r2SCAN+rVV10 run on SnNiCu2Se4 (#5) finished: mean atomic volume = 21.9 Å^3/atom